FrAuI2Cl(100) (I4/mmm) (12.2 Å thick film) was studied in DFT-HSE06, where its surface energy σ equals 0.08 J m⁻².
Within DFT-HSE06, a (010)-oriented surface of bowieite (rhodium sesquisulfide) (8.9 Å thick film) (remark: doubtful: it includes the strain energy of another functional's geometry) is found to have a surface energy σ of 1.29 J m⁻².
Within DFT-PBEsol, Cs2CuAuBr6(100) (I4/mmm) (15.1 Å thick film) is found to have a surface energy σ of 0.12 J m⁻².
YAu2(001) (I4/mmm) (17.9 Å thick film) was studied in DFT-HSE06 (remark: doubtful: it includes the strain energy of another functional's geometry), where its surface energy σ equals 1.34 J m⁻².
Within EAM (force field), Au2Al(110) (Fm-3m) (4.2 Å thick film) is found to have a surface energy σ of 0.67 J m⁻².
YScSi(100) (I4/mmm) (4.2 Å thick film) was studied in DFT-HSE06 (remark: doubtful: it includes the strain energy of another functional's geometry), where its surface energy σ equals 1.25 J m⁻².
Hf2PdSi2(100) (C2/m) (8.9 Å thick film) was studied in DFT-HSE06 (remark: doubtful: it includes the strain energy of another functional's geometry), where its surface energy σ equals 2.22 J m⁻².
Within DFT-r2SCAN, Mg2Cd2S3Te(11-20) (P3m1) (4.2 Å thick film) is found to have a surface energy σ of 0.35 J m⁻².
CaLaZnIn(110) (F-43m) (8.0 Å thick film) was studied in PET-OMAD-S (machine-learned potential), where its surface energy σ equals 0.66 J m⁻².
Ca2ZrO4(010) (Pbam) (4.9 Å thick film) was studied in DFT-PBEsol, where its surface energy σ equals 1.21 J m⁻².
Fe2Pd5(001) (C2/c) (7.0 Å thick film) was studied in EAM (force field), where its surface energy σ equals 1.90 J m⁻².
Mg2NbPd3(101) (P4/mmm) (5.6 Å thick film) was studied in DFT-PBEsol, where its surface energy σ equals 1.79 J m⁻².
Within SCAN, a (11-20)-oriented surface of lithium chloride (LiCl) (P6_3/mmc) (10.6 Å thick film) (remark: doubtful: it includes the strain energy of another functional's geometry) is found to have a surface energy σ of 0.34 J m⁻².
BaGeP2(110) (I-42d) (10.2 Å thick film) was studied in DFT-r2SCAN, where its surface energy σ equals 0.49 J m⁻².
Nb2WTiC4(11-20) (R3m) (4.6 Å thick film) was studied in DFT-HSE06 (remark: doubtful: it includes the strain energy of another functional's geometry), where its surface energy σ equals 3.41 J m⁻².
Within DFT-r2SCAN, the (001) surface of LiAlH4 (I41/a) (5.2 Å film) is found to have a surface energy σ of 0.17 J m⁻².